{"compound": "a-Al2O3 with OH coverage of 7.2 nm⁻²", "system": "surface Al atom (bonded to 3 O, and to S of the adsorbate; 1.7 Å below the adsorbate-free surface's top heavy atom) beside reacted atomic S (turned into HOS (with OH from the slab, on Al)), 0.90 nm⁻² coverage", "method": "HSE06 ΔSCF on r2SCAN+rVV10 geometries", "remark": "its lab check passed, but had no case like this; one small patch, and a learned potential made the glass; the surface is metastable, as it has a lower form; its calibration, in a metal, may not carry over; other products may be lower", "Al 2p3/2 XPS binding energy referred to the vacuum level of the surface before adsorption and calibrated to a single measured peak [eV]": 79.64}
{"compound": "clean NiAl(110) surface", "system": "surface Al atom (bonded to 6 Ni and 2 Al, and to N of the adsorbate; 0.2 Å above the adsorbate-free surface's top heavy atom) beside intact adsorbed aniline, 1.08 nm⁻² coverage", "method": "r2SCAN ΔSCF on r2SCAN+rVV10 geometries", "remark": "its lab check passed, but had no case like this; its calibration, in a metal, may not carry over", "Al 2p3/2 BE (vs. EF, one-point calibration to experiment) [eV]": 72.72}
{"compound": "adsorbate-free Al (111) facet", "system": "surface Al atom (bonded to 9 Al, and to Mo of the adsorbate; 1.5 Å below the adsorbate-free surface's top heavy atom) beside the adsorbed product of the step MoCl4* → MoCl3* + Cl* (earlier: MoCl5 dissociates at its bond to Cl), 0.91 nm⁻² coverage", "method": "PBEsol ΔSCF on r2SCAN+rVV10 geometries", "remark": "its lab check passed, but had no case like this; the product may have lower forms", "Al 2p3/2 BE (vs. EF, one-point calibration to experiment) [eV]": 72.71, "Al 2p3/2 binding energy shift relative to the substrate peak [eV]": 0.06}
{"compound": "clean AlN(10-10) surface", "system": "surface Al atom (bonded to 3 N, and to F of the adsorbate; 0.1 Å above the adsorbate-free surface's top heavy atom; Al-N 1.88 to 1.92 Å, Al-adsorbate F 1.68 Å; one of 2 alike) beside reacted SF6 (split into F3S (on N) and 3 × F (on Al)), 1.08 nm⁻² coverage", "method": "HSE06 ΔSCF on r2SCAN+rVV10 geometries", "remark": "its lab check passed, but had no case like this; its calibration, in a metal, may not carry over; other products may be lower", "Al 2p3/2 XPS binding energy referred to the vacuum level of the surface before adsorption and calibrated to a single measured peak [eV]": 78.29}
{"compound": "bare NiSi(010), in the setting Pnma, whose b is the shortest axis", "system": "Al atom (in C4H10Al; bonded to 2 C, and to 2 Ni of the surface) of reacted AlEt3 (split into C4H10Al (on Ni) and C2H5 (on Si)), coverage 0.89 per nm²", "method": "PBEsol ΔSCF on r2SCAN+rVV10 geometries", "remark": "its lab check passed, but had no case like this; the thin slab distorts; the surface is metastable, as it has a lower form; its calibration, in a metal, may not carry over; other products may be lower", "Al 2p3/2 BE (vs. EF, one-point calibration to experiment) [eV]": 72.81}
{"compound": "Si0.5Ge0.5(100)-(2×1):H with one H per dimer atom", "system": "Al atom (bonded to H and 3 Cl) of intact adsorbed AlCl3, 0.82 nm⁻² coverage", "method": "PBEsol ΔSCF on r2SCAN+rVV10 geometries", "remark": "its lab check passed, but had no case like this; one random arrangement of the alloy; its calibration, in a metal, may not carry over", "Al 2p3/2 XPS binding energy referred to the vacuum level of the surface before adsorption and calibrated to a single measured peak [eV]": 79.36}
{"compound": "bare RuAl(110)", "system": "surface Al atom (bonded to 6 Ru and 4 Al, and to As of the adsorbate; level with the adsorbate-free surface's top heavy atom) beside reacted AsH3 (split into AsH (on Al and Ru) and 2 × H (on Ru)), coverage 1.00 per nm²", "method": "RPBE ΔSCF on r2SCAN+rVV10 geometries", "remark": "its lab check passed, but had no case like this; its calibration, in a metal, may not carry over; other products may be lower", "Al 2p3/2 BE (vs. EF, one-point calibration to experiment) [eV]": 72.12}
{"compound": "adsorbate-free W (110) facet", "system": "Al atom (in C2H6Al; bonded to 2 C, and to 4 W of the surface) of reacted AlMe2Cl (split into C2H6Al (on W) and Cl (on W)), 0.88 nm⁻² coverage", "method": "PBEsol ΔSCF on r2SCAN+rVV10 geometries", "remark": "its lab check passed, but had no case like this; its calibration, in a metal, may not carry over; other products may be lower", "Al 2p3/2 BE (vs. EF, one-point calibration to experiment) [eV]": 72.31}
{"compound": "clean Si-Co-Si trilayer-terminated CoSi2(111)", "system": "Al atom (bonded to 3 C, and to Si and Co of the surface) of intact adsorbed AlEt3, 0.91 nm⁻² coverage", "method": "r2SCAN ΔSCF on r2SCAN+rVV10 geometries", "remark": "its lab check passed, but had no case like this; its calibration, in a metal, may not carry over; at best metastable, as a reacted form is lower", "Al 2p3/2 BE (vs. EF, one-point calibration to experiment) [eV]": 72.47}
{"compound": "clean MgO(100) surface", "system": "Al atom (bonded to 3 Cl, and to O of the surface) of intact adsorbed AlCl3, 0.71 nm⁻² coverage", "method": "HSE06 ΔSCF on r2SCAN+rVV10 geometries", "remark": "its lab check passed, but had no case like this; its calibration, in a metal, may not carry over", "Al 2p3/2 XPS binding energy referred to the vacuum level of the surface before adsorption and calibrated to a single measured peak [eV]": 79.22}
{"compound": "bare monoclinic ZrO2(-111)", "system": "Al atom (in AlCl2; bonded to 2 Cl, and to 2 O of the surface) of reacted AlCl3 (split into AlCl2 (on O and Zr) and Cl (on Zr)), coverage 0.75 per nm²", "method": "PBEsol ΔSCF on r2SCAN+rVV10 geometries", "remark": "its lab check passed, but had no case like this; its calibration, in a metal, may not carry over; other products may be lower", "Al 2p3/2 XPS binding energy referred to the vacuum level of the surface before adsorption and calibrated to a single measured peak [eV]": 79.24}
{"compound": "amorphous SiO2 with 4.1 OH per nm²", "system": "Al atom (bonded to 2 C and Cl, and to O of the surface) of intact adsorbed AlMe2Cl, coverage 0.69 per nm²", "method": "r2SCAN ΔSCF on r2SCAN+rVV10 geometries", "remark": "its lab check passed, but had no case like this; one small patch, and a learned potential made the glass; the surface is metastable, as it has a lower form; its calibration, in a metal, may not carry over", "Al 2p3/2 XPS binding energy referred to the vacuum level of the surface before adsorption and calibrated to a single measured peak [eV]": 78.85}
{"compound": "Mo(110)-(2×1)-O (θ = 1/2, 3-fold hollow sites)", "system": "Al atom (in C4H10Al; bonded to 2 C, and to 2 O of the surface) of reacted AlEt3 (split into C4H10Al (on O) and C2H5 (on Mo)), 0.89 nm⁻² coverage", "method": "r2SCAN ΔSCF on r2SCAN+rVV10 geometries", "remark": "its lab check passed, but had no case like this; its calibration, in a metal, may not carry over; other products may be lower", "Al 2p3/2 BE (vs. EF, one-point calibration to experiment) [eV]": 73.06}
{"compound": "a-Si3N4 surface at coverages of 4.3 nm⁻² for NH2 and 4.3 nm⁻² for NH", "system": "Al atom (bonded to O and 2 C, and to N of the surface) of intact adsorbed AlMe2(OiPr), 0.86 nm⁻² coverage", "method": "HSE06 ΔSCF on r2SCAN+rVV10 geometries", "remark": "its lab check passed, but had no case like this; one small patch, and a learned potential made the glass; the surface is metastable, as it has a lower form; its calibration, in a metal, may not carry over", "Al 2p3/2 XPS binding energy referred to the vacuum level of the surface before adsorption and calibrated to a single measured peak [eV]": 76.77}
{"compound": "bare TiN(100)", "system": "Al atom (bonded to 2 C and Cl, and to N of the surface) of intact adsorbed AlMe2Cl, coverage 0.86 per nm²", "method": "r2SCAN ΔSCF on r2SCAN+rVV10 geometries", "remark": "its lab check passed, but had no case like this; its calibration, in a metal, may not carry over", "Al 2p3/2 BE (vs. EF, one-point calibration to experiment) [eV]": 74.09}
{"compound": "a-InGaZnO4 with OH coverage of 6.9 nm⁻²", "system": "Al atom (bonded to 3 C, and to O of the surface) of intact adsorbed AlEt3, 0.86 nm⁻² coverage", "method": "PBEsol ΔSCF on r2SCAN+rVV10 geometries", "remark": "its lab check passed, but had no case like this; one small patch, and a learned potential made the glass; the surface is metastable, as it has a lower form; its calibration, in a metal, may not carry over; at best metastable, as a reacted form is lower", "Al 2p3/2 XPS binding energy referred to the vacuum level of the surface before adsorption and calibrated to a single measured peak [eV]": 76.63}